Relaxed structures from a DFT study of interstitial F at the 90° Shockley partial in Si (Fd-3m)

They can include metastable forms and reference structures, such as a clean host or a free molecule. Learned potentials proposed many of the starting structures, and made any amorphous part.

The defect in the dipole's cell (FSi576, charge +3), relaxed in r2SCAN:
577
Lattice="18.8433 -18.9121 -0.0004 21.0148 18.9121 -0.0003 0 0 15.3992" pbc="T T T"
Si 16.452 -12.983 0.046
Si 23.079 -12.995 0.046
Si 18.669 -12.201 0.04
Si 25.255 -12.165 0.038
Si 11.927 -9.844 0.029
Si 7.477 -6.656 0.048
Si 9.706 -5.787 0.045
Si 30.717 5.799 0.039
Si 32.946 6.669 0.047
Si 28.497 9.857 0.025
Si 15.169 12.164 0.04
Si 21.757 12.213 0.04
Si 17.343 13 0.044
Si 23.973 12.997 0.048
Si 21.005 -16.153 0.103
Si 16.559 -15.344 0.09
Si 9.696 -3.373 0.067
Si 31.758 -2.893 0.141
Si 5.07 -2.75 0.108
Si 35.36 2.763 0.103
Si 8.649 2.891 0.129
Si 30.722 3.382 0.058
Si 4.344 3.563 0.103
Si 17.238 15.354 0.101
Si 23.871 15.359 0.093
Si 19.419 16.162 0.103
Si 37.952 -0.391 0.194
Si 2.482 0.401 0.192
Si 4.739 -0.395 0.26
Si 35.699 0.409 0.263
Si 9.091 0.614 0.533
Si 31.323 -0.617 0.594
Si 11.361 0.624 1.422
Si 29.046 -0.622 1.461
Si 15.744 -0.396 1.686
Si 18.005 0.395 1.749
Si 24.648 0.41 1.712
Si 26.362 -5.931 1.846
Si 26.418 -3.593 1.812
Si 13.147 -3.473 1.821
Si 19.89 -3.539 1.828
Si 28.632 -2.907 1.799
Si 15.446 -2.742 1.816
Si 22.122 -2.736 1.821
Si 22.396 -0.384 1.761
Si 18.289 2.746 1.811
Si 24.969 2.755 1.82
Si 11.777 2.905 1.78
Si 20.524 3.55 1.821
Si 27.268 3.491 1.825
Si 13.991 3.592 1.797
Si 14.055 5.931 1.841
Si 15.29 -9.833 1.927
Si 21.941 -9.844 1.918
Si 28.518 -9.805 1.866
Si 17.521 -9.053 1.916
Si 24.139 -9.042 1.908
Si 30.736 -6.798 1.865
Si 17.553 -6.688 1.874
Si 24.156 -6.697 1.868
Si 13.082 -5.853 1.876
Si 19.783 -5.901 1.867
Si 20.635 5.911 1.864
Si 27.338 5.87 1.878
Si 16.261 6.699 1.861
Si 22.867 6.701 1.871
Si 9.686 6.792 1.859
Si 16.284 9.044 1.905
Si 22.902 9.066 1.916
Si 11.904 9.799 1.866
Si 25.133 9.848 1.926
Si 18.48 9.851 1.916
Si 17.696 -16.139 2.022
Si 19.897 -15.349 2.019
Si 13.089 -13.01 1.976
Si 19.783 -12.991 1.971
Si 15.316 -12.205 1.964
Si 21.983 -12.201 1.964
Si 10.813 -9.021 1.954
Si 10.826 -6.618 1.958
Si 32.915 -5.989 1.968
Si 6.321 -5.886 1.978
Si 32.855 -3.657 2.043
Si 6.246 -3.515 2.019
Si 34.984 -2.759 2.035
Si 8.468 -2.651 2.028
Si 31.959 2.662 2.017
Si 5.44 2.764 2.038
Si 34.181 3.53 2.011
Si 7.571 3.655 2.041
Si 7.506 5.986 1.969
Si 29.594 6.636 1.95
Si 29.61 9.04 1.953
Si 18.444 12.209 1.963
Si 25.109 12.219 1.967
Si 20.644 13.001 1.971
Si 20.534 15.36 2.019
Si 22.735 16.15 2.026
Si 1.415 -0.4 2.113
Si 39.025 0.413 2.11
Si 34.624 -0.411 2.207
Si 5.808 0.417 2.208
Si 8.087 -0.316 2.392
Si 32.349 0.332 2.415
Si 12.374 -0.308 3.415
Si 28.037 0.321 3.442
Si 25.745 -0.395 3.6
Si 14.668 0.404 3.588
Si 29.645 -3.756 3.742
Si 16.547 -3.536 3.748
Si 23.195 -3.529 3.747
Si 18.805 -2.75 3.748
Si 25.415 -2.739 3.725
Si 12.024 -2.647 3.738
Si 19.077 -0.397 3.685
Si 21.328 0.411 3.69
Si 15 2.747 3.716
Si 28.396 2.663 3.739
Si 21.609 2.763 3.747
Si 17.221 3.537 3.739
Si 23.869 3.553 3.749
Si 10.774 3.752 3.73
Si 18.634 -9.836 3.846
Si 25.222 -9.828 3.838
Si 27.421 -9.054 3.791
Si 14.166 -9.043 3.846
Si 20.849 -9.048 3.837
Si 14.194 -6.663 3.806
Si 20.879 -6.687 3.796
Si 27.42 -6.734 3.774
Si 29.641 -6.06 3.775
Si 16.447 -5.9 3.794
Si 23.093 -5.887 3.786
Si 17.327 5.896 3.785
Si 23.972 5.916 3.795
Si 10.779 6.056 3.773
Si 12.999 6.733 3.77
Si 19.542 6.697 3.793
Si 26.225 6.682 3.806
Si 13.002 9.052 3.793
Si 19.575 9.058 3.837
Si 26.257 9.063 3.848
Si 15.201 9.827 3.834
Si 21.79 9.849 3.847
Si 16.562 -15.342 3.937
Si 16.455 -12.981 3.894
Si 23.081 -12.993 3.895
Si 18.671 -12.199 3.888
Si 25.257 -12.162 3.887
Si 11.928 -9.841 3.878
Si 7.475 -6.649 3.898
Si 9.705 -5.785 3.894
Si 9.696 -3.371 3.917
Si 35.363 2.764 3.946
Si 30.725 3.394 3.897
Si 30.718 5.809 3.885
Si 32.948 6.674 3.892
Si 28.493 9.867 3.874
Si 15.173 12.161 3.884
Si 21.757 12.212 3.891
Si 17.345 12.999 3.893
Si 23.974 12.996 3.899
Si 17.244 15.354 3.946
Si 23.872 15.357 3.943
Si 21.01 -16.152 3.951
Si 31.771 -2.89 3.974
Si 5.071 -2.752 3.958
Si 37.954 -0.391 4.04
Si 2.49 0.403 4.042
Si 8.648 2.89 3.98
Si 4.348 3.565 3.952
Si 19.423 16.162 3.951
Si 4.743 -0.396 4.111
Si 35.7 0.409 4.101
Si 31.323 -0.612 4.363
Si 9.09 0.614 4.383
Si 29.062 -0.617 5.287
Si 11.36 0.623 5.272
Si 15.743 -0.395 5.539
Si 24.677 0.41 5.549
Si 28.642 -2.9 5.637
Si 22.415 -0.382 5.605
Si 18.003 0.395 5.603
Si 11.777 2.905 5.63
Si 13.991 3.592 5.647
Si 28.518 -9.803 5.714
Si 30.737 -6.795 5.709
Si 17.556 -6.685 5.723
Si 24.161 -6.693 5.716
Si 13.082 -5.851 5.726
Si 19.788 -5.898 5.715
Si 26.367 -5.926 5.692
Si 26.427 -3.587 5.655
Si 13.146 -3.472 5.671
Si 19.897 -3.536 5.675
Si 15.445 -2.741 5.667
Si 22.131 -2.733 5.667
Si 18.288 2.746 5.663
Si 24.975 2.756 5.668
Si 27.274 3.491 5.67
Si 20.523 3.55 5.675
Si 14.055 5.931 5.692
Si 20.635 5.912 5.716
Si 27.339 5.872 5.726
Si 16.26 6.702 5.713
Si 22.867 6.701 5.725
Si 9.686 6.794 5.708
Si 11.904 9.802 5.714
Si 13.094 -13.002 5.821
Si 19.786 -12.988 5.819
Si 15.321 -12.2 5.811
Si 21.986 -12.198 5.813
Si 15.293 -9.829 5.775
Si 21.944 -9.841 5.766
Si 10.813 -9.015 5.802
Si 17.524 -9.05 5.765
Si 24.141 -9.039 5.756
Si 10.826 -6.614 5.807
Si 32.919 -5.994 5.811
Si 6.321 -5.887 5.831
Si 31.964 2.677 5.846
Si 7.506 5.987 5.819
Si 29.591 6.654 5.789
Si 16.282 9.049 5.759
Si 22.902 9.066 5.768
Si 29.608 9.052 5.798
Si 25.133 9.848 5.779
Si 18.48 9.851 5.766
Si 18.444 12.207 5.812
Si 25.109 12.22 5.819
Si 20.644 13.001 5.822
Si 17.704 -16.135 5.866
Si 19.904 -15.346 5.866
Si 32.866 -3.664 5.872
Si 6.246 -3.515 5.871
Si 34.991 -2.758 5.879
Si 8.467 -2.651 5.878
Si 5.439 2.764 5.889
Si 34.188 3.539 5.852
Si 7.571 3.656 5.891
Si 20.535 15.36 5.868
Si 22.737 16.15 5.876
Si 1.421 -0.4 5.96
Si 34.63 -0.409 6.046
Si 39.034 0.416 5.951
Si 5.807 0.418 6.061
Si 8.087 -0.316 6.244
Si 32.351 0.338 6.185
Si 12.373 -0.308 7.266
Si 28.058 0.322 7.283
Si 25.76 -0.393 7.448
Si 14.665 0.404 7.439
Si 19.087 -0.397 7.533
Si 21.344 0.41 7.538
Si 27.421 -9.053 7.64
Si 20.882 -6.684 7.644
Si 27.42 -6.734 7.621
Si 29.642 -6.061 7.621
Si 16.45 -5.897 7.642
Si 23.096 -5.885 7.634
Si 29.645 -3.758 7.582
Si 16.55 -3.534 7.597
Si 23.2 -3.526 7.594
Si 18.809 -2.749 7.596
Si 25.422 -2.737 7.571
Si 12.023 -2.648 7.589
Si 14.999 2.747 7.566
Si 28.403 2.668 7.587
Si 21.614 2.762 7.597
Si 17.22 3.538 7.589
Si 23.875 3.549 7.599
Si 10.774 3.753 7.58
Si 17.326 5.896 7.635
Si 23.976 5.913 7.646
Si 10.779 6.057 7.622
Si 12.999 6.736 7.62
Si 19.54 6.698 7.644
Si 13 9.057 7.643
Si 16.461 -12.973 7.741
Si 23.08 -12.993 7.745
Si 18.677 -12.194 7.737
Si 25.256 -12.162 7.736
Si 11.931 -9.831 7.725
Si 18.638 -9.832 7.695
Si 25.222 -9.827 7.687
Si 14.17 -9.037 7.695
Si 20.853 -9.045 7.686
Si 14.196 -6.659 7.655
Si 9.706 -5.786 7.745
Si 30.721 3.441 7.705
Si 30.717 5.841 7.719
Si 26.229 6.678 7.658
Si 32.955 6.687 7.737
Si 19.574 9.059 7.688
Si 26.259 9.059 7.7
Si 15.197 9.837 7.688
Si 21.789 9.85 7.698
Si 28.495 9.862 7.729
Si 15.166 12.175 7.741
Si 21.757 12.213 7.742
Si 17.345 12.997 7.743
Si 23.973 12.997 7.749
Si 21.007 -16.151 7.803
Si 16.577 -15.334 7.781
Si 7.476 -6.653 7.751
Si 9.695 -3.373 7.767
Si 31.781 -2.91 7.801
Si 5.071 -2.75 7.81
Si 35.38 2.784 7.784
Si 8.648 2.891 7.829
Si 4.345 3.565 7.803
Si 17.246 15.351 7.791
Si 23.871 15.359 7.795
Si 19.424 16.163 7.801
Si 37.971 -0.387 7.881
Si 2.484 0.403 7.895
Si 35.726 0.427 7.923
Si 4.74 -0.395 7.963
Si 31.306 -0.64 8.111
Si 9.09 0.615 8.233
Si 29.069 -0.624 9.139
Si 11.359 0.624 9.122
Si 15.743 -0.396 9.386
Si 18.005 0.394 9.449
Si 24.694 0.404 9.403
Si 26.367 -5.927 9.541
Si 26.428 -3.587 9.502
Si 13.147 -3.473 9.521
Si 19.899 -3.535 9.524
Si 28.648 -2.908 9.483
Si 15.446 -2.742 9.516
Si 22.133 -2.733 9.514
Si 22.426 -0.384 9.458
Si 18.289 2.745 9.512
Si 24.982 2.751 9.519
Si 11.776 2.906 9.48
Si 20.524 3.55 9.522
Si 27.283 3.482 9.524
Si 13.99 3.593 9.497
Si 14.054 5.932 9.541
Si 15.301 -9.815 9.625
Si 21.943 -9.842 9.616
Si 28.518 -9.801 9.564
Si 17.53 -9.042 9.615
Si 24.141 -9.039 9.606
Si 30.732 -6.788 9.562
Si 17.559 -6.68 9.573
Si 24.16 -6.693 9.565
Si 13.083 -5.852 9.576
Si 19.79 -5.895 9.564
Si 32.006 2.794 9.623
Si 20.635 5.911 9.565
Si 27.345 5.864 9.579
Si 29.6 6.636 9.649
Si 16.259 6.703 9.562
Si 22.867 6.701 9.573
Si 9.687 6.795 9.558
Si 16.281 9.049 9.607
Si 22.902 9.066 9.618
Si 11.904 9.807 9.565
Si 25.133 9.848 9.628
Si 18.479 9.853 9.616
Si 17.695 -16.135 9.721
Si 19.898 -15.347 9.719
Si 13.113 -12.963 9.67
Si 19.784 -12.988 9.67
Si 15.338 -12.18 9.661
Si 21.984 -12.199 9.663
Si 10.815 -9.019 9.654
Si 10.827 -6.617 9.658
Si 32.91 -5.97 9.673
Si 6.321 -5.887 9.681
Si 32.854 -3.627 9.734
Si 6.246 -3.515 9.721
Si 34.994 -2.765 9.726
Si 8.467 -2.651 9.729
Si 32.523 0.483 9.661
Si 5.439 2.765 9.739
Si 34.234 3.592 9.692
Si 7.571 3.656 9.741
Si 7.506 5.988 9.668
Si 29.612 9.04 9.655
Si 18.442 12.21 9.664
Si 25.11 12.219 9.668
Si 20.642 13.003 9.672
Si 20.533 15.362 9.721
Si 22.734 16.151 9.727
Si 1.412 -0.399 9.814
Si 39.02 0.416 9.811
Si 34.697 -0.411 9.879
Si 5.808 0.418 9.911
Si 8.087 -0.316 10.093
Si 12.373 -0.308 11.115
F 31.456 0.261 11.126
Si 28.084 0.303 11.152
Si 25.774 -0.406 11.306
Si 14.667 0.404 11.287
Si 29.612 -3.765 11.449
Si 16.55 -3.535 11.447
Si 23.196 -3.529 11.442
Si 18.81 -2.75 11.445
Si 25.421 -2.748 11.423
Si 12.024 -2.648 11.438
Si 19.084 -0.397 11.38
Si 21.339 0.409 11.382
Si 14.999 2.747 11.415
Si 28.418 2.651 11.438
Si 21.614 2.762 11.444
Si 17.22 3.537 11.438
Si 23.875 3.549 11.446
Si 10.774 3.754 11.43
Si 18.635 -9.834 11.546
Si 25.219 -9.831 11.537
Si 27.417 -9.059 11.49
Si 14.169 -9.041 11.547
Si 20.85 -9.048 11.536
Si 14.196 -6.661 11.506
Si 20.88 -6.686 11.494
Si 27.41 -6.74 11.474
Si 29.63 -6.068 11.476
Si 16.449 -5.899 11.493
Si 23.094 -5.889 11.485
Si 17.327 5.896 11.483
Si 23.976 5.913 11.494
Si 10.778 6.058 11.472
Si 12.998 6.736 11.469
Si 19.541 6.698 11.493
Si 26.23 6.678 11.505
Si 12.999 9.057 11.492
Si 19.574 9.059 11.537
Si 26.259 9.059 11.548
Si 15.196 9.836 11.535
Si 21.789 9.85 11.546
Si 16.562 -15.337 11.638
Si 16.456 -12.976 11.595
Si 23.079 -12.995 11.595
Si 18.673 -12.197 11.589
Si 25.254 -12.164 11.586
Si 11.93 -9.838 11.579
Si 7.477 -6.654 11.6
Si 9.706 -5.787 11.595
Si 9.696 -3.373 11.617
Si 35.357 2.784 11.648
Si 30.753 3.372 11.58
Si 30.733 5.797 11.577
Si 32.957 6.677 11.594
Si 28.496 9.86 11.579
Si 15.165 12.173 11.588
Si 21.757 12.213 11.591
Si 17.341 13.002 11.593
Si 23.973 12.997 11.598
Si 23.871 15.359 11.644
Si 21.006 -16.152 11.653
Si 31.745 -2.925 11.69
Si 5.07 -2.75 11.659
Si 37.939 -0.387 11.739
Si 2.484 0.402 11.744
Si 8.648 2.891 11.679
Si 4.344 3.564 11.653
Si 17.24 15.358 11.652
Si 19.419 16.165 11.653
Si 4.74 -0.395 11.812
Si 35.681 0.43 11.815
Si 9.09 0.615 12.083
Si 31.182 -0.807 12.519
Si 11.36 0.624 12.971
Si 28.915 -0.679 13.103
Si 15.743 -0.396 13.236
Si 24.68 0.405 13.245
Si 22.416 -0.385 13.3
Si 18.005 0.394 13.298
Si 11.777 2.906 13.329
Si 13.991 3.593 13.346
Si 28.515 -9.803 13.414
Si 30.729 -6.795 13.414
Si 17.555 -6.687 13.423
Si 24.142 -6.712 13.418
Si 26.345 -5.958 13.398
Si 13.083 -5.853 13.426
Si 19.787 -5.9 13.415
Si 26.374 -3.629 13.367
Si 13.147 -3.473 13.371
Si 19.897 -3.538 13.374
Si 28.578 -2.97 13.362
Si 15.446 -2.742 13.365
Si 22.132 -2.736 13.365
Si 18.289 2.745 13.36
Si 24.981 2.751 13.364
Si 20.524 3.549 13.371
Si 27.283 3.483 13.367
Si 14.054 5.932 13.39
Si 20.636 5.911 13.414
Si 27.345 5.864 13.424
Si 16.259 6.702 13.41
Si 22.867 6.701 13.422
Si 9.685 6.793 13.408
Si 11.901 9.802 13.415
Si 13.089 -13.007 13.528
Si 19.781 -12.993 13.521
Si 15.317 -12.204 13.515
Si 21.981 -12.205 13.513
Si 21.936 -9.85 13.467
Si 15.29 -9.832 13.477
Si 17.522 -9.053 13.466
Si 24.132 -9.053 13.457
Si 10.814 -9.021 13.505
Si 10.826 -6.618 13.508
Si 32.91 -5.991 13.522
Si 6.321 -5.887 13.53
Si 7.505 5.987 13.519
Si 29.603 6.624 13.495
Si 16.282 9.048 13.455
Si 29.614 9.032 13.5
Si 22.902 9.066 13.466
Si 25.133 9.847 13.477
Si 18.479 9.853 13.465
Si 18.442 12.211 13.512
Si 25.11 12.219 13.517
Si 20.642 13.003 13.52
Si 17.692 -16.138 13.572
Si 19.894 -15.35 13.569
Si 32.849 -3.659 13.608
Si 6.246 -3.515 13.57
Si 34.979 -2.76 13.585
Si 8.468 -2.651 13.578
Si 31.957 2.666 13.568
Si 5.439 2.764 13.589
Si 34.182 3.532 13.566
Si 7.57 3.656 13.591
Si 20.532 15.362 13.57
Si 22.734 16.151 13.576
Si 1.409 -0.4 13.66
Si 39.015 0.413 13.659
Si 34.631 -0.413 13.765
Si 5.808 0.418 13.76
Si 8.087 -0.316 13.943
Si 32.375 0.356 14.071
Si 12.374 -0.308 14.964
Si 27.977 0.32 15.048
Si 14.667 0.404 15.137
Si 19.082 -0.398 15.229
Si 25.706 -0.402 15.172
Si 21.337 0.409 15.231
Si 27.418 -9.059 15.342
Si 20.874 -6.69 15.346
Si 27.415 -6.74 15.327
Si 29.637 -6.069 15.331
Si 16.447 -5.901 15.343
Si 23.087 -5.893 15.338
Si 29.632 -3.767 15.304
Si 16.549 -3.537 15.296
Si 23.183 -3.534 15.301
Si 18.809 -2.751 15.295
Si 25.399 -2.749 15.284
Si 12.024 -2.648 15.288
Si 14.999 2.747 15.264
Si 28.388 2.66 15.295
Si 21.613 2.762 15.293
Si 17.221 3.537 15.287
Si 23.874 3.549 15.294
Si 10.774 3.753 15.279
Si 17.327 5.895 15.332
Si 23.976 5.913 15.342
Si 10.778 6.057 15.322
Si 12.999 6.734 15.318
Si 19.541 6.698 15.341
Si 13 9.054 15.342
Si 18.632 -9.839 15.396
Si 25.219 -9.831 15.388
Si 20.847 -9.051 15.387
Si 14.165 -9.045 15.397
Si 14.194 -6.664 15.356
Si 26.23 6.678 15.353
Si 19.574 9.059 15.385
Si 26.259 9.059 15.396
Si 15.198 9.829 15.385
Si 21.789 9.85 15.395
